CHf5O4 (R-3m, rhombohedral) by MACE-MPA-0 (machine-learned potential) (remark: without LO-TO splitting) -> ω_max(Γ) 501 1/cm
B1 hafnium carbide, -0.5% (001) biaxial strain by PBEsol (remark: without LO-TO splitting) -> ω_max(Γ) 466 1/cm